WAl4 (I4/m), V substituting for W, 1 in 5 by DFT (PBE) -> lattice parameter a 6.536 Å, c-axis lattice parameter 3.603 Å, ⟨d⟩ from the doped site to its 12 NNs 2.776 Å, lattice volume change on a per-atom basis -0.182 %
TiPtSi2 (Pmn2_1, #31) by DFT (PBE) -> lattice parameter a 3.567 Å, unit cell dimension b 5.518 Å, c-axis lattice parameter 6.308 Å, mass density 7.999 g/cm3, ⟨dNN⟩ 2.528 Å, shortest interatomic distance 2.511 Å
rhombohedral SbI3 by r2SCAN+D3(BJ) -> lattice parameter a 7.446 Å, c-axis lattice parameter 20.81 Å [observed: a = 7.5, c = 20.93 Å (DO5)]
GaAlSb2 (Pm) by DFT (PBEsol) -> lattice parameter a 7.493 Å, unit cell dimension b 4.347 Å, c-axis lattice parameter 10.60 Å
LiSb (P4/mmm, #123), Au replacing Li (Au_Li), 1 out of 16 by DFT (r2SCAN) -> lattice parameter a 3.181 Å, c-axis lattice parameter 4.257 Å, ⟨d⟩ from the doped site to its 12 NNs 3.091 Å, lattice volume change on a per-atom basis 0.421 %
Fe3Al (Fm-3m), Cd substituting for Al, 1 in 8 by DFT (PBE) -> lattice parameter a 5.776 Å, ⟨d⟩ from the doped site to its 8 NNs 2.578 Å, lattice volume change on a per-atom basis 2.100 %
Ga4TeSeS2 (Pm) by DFT (PBEsol) -> lattice parameter a 5.797 Å, unit cell dimension b 3.814 Å, mass density 4.468 g/cm3, mean nearest-neighbour (NN) distance of gallium for a coordination number of 4 2.443 Å
BaPS3 (P2_1/c, #14), Ge replacing P (Ge_P), 25% Ge substitution by DFT (PBEsol) -> lattice parameter a 6.625 Å, unit cell dimension b 7.741 Å, c-axis lattice parameter 11.84 Å, ⟨d⟩ from the doped site to its 4 NNs 2.249 Å, lattice volume change on a per-atom basis 1.379 %
TaRu3 (Pm-3m, #221), vanadium replacing Ta, 1 out of 8 by DFT (r2SCAN) -> lattice parameter a 3.866 Å, ⟨d⟩ from the doped site to its 12 NNs 2.679 Å, lattice volume change on a per-atom basis -0.859 %
inverse perovskite LiBaF3, Co replacing Li (Co_Li), 1 out of 8 by DFT (PBEsol) -> lattice parameter a 3.975 Å, ⟨d⟩ from the doped site to its 6 NNs 2.089 Å, lattice volume change on a per-atom basis 1.552 %
CuAlSi2N4 (I-4, #82), Zn replacing Al (Zn_Al), 1 out of 4 by DFT (PBE) -> lattice parameter a 4.413 Å, c-axis lattice parameter 8.329 Å, ⟨d⟩ from the doped site to its 4 NNs 2.033 Å, lattice volume change on a per-atom basis 1.162 %
bcc W by DFT (PBEsol) -> lattice parameter a 3.154 Å, mass density 19.45 g/cm3, ⟨dNN⟩ 2.732 Å, shortest interatomic distance 2.732 Å [observed: a = 3.17 Å (bcc), density 19.3 g/cm³ (bulk)]
NbWS3Te (P3m1, #156), As replacing S (As_S) (site 1 of 3), 1 out of 12 by PBE+D3(BJ) -> lattice parameter a 3.231 Å, c-axis lattice parameter 12.78 Å, ⟨d⟩ from the doped site to its 3 NNs 2.566 Å, lattice volume change on a per-atom basis 0.615 %
Cd3HgTe4 (P-43m), Se substituting for Te, 1 in 16 by DFT (PBEsol) -> lattice parameter a 6.474 Å, ⟨d⟩ from the doped site to its 4 NNs 2.675 Å, lattice volume change on a per-atom basis -1.086 %
NbSiC2 (P3m1, #156) by DFT (r2SCAN) -> lattice parameter a 3.224 Å, c-axis lattice parameter 10.93 Å
BaTaS3 (P6_3/mmc, #194) by DFT (PBEsol) -> lattice parameter a 6.805 Å, c-axis lattice parameter 5.648 Å, mass density 6.077 g/cm3, ⟨dNN⟩ 2.659 Å, shortest interatomic distance 2.473 Å [observed: a = 6.826, c = 5.776 Å (2H-BaNiO3 type), density 5.8 g/cm³ (hexagonal, BaVS3 type)]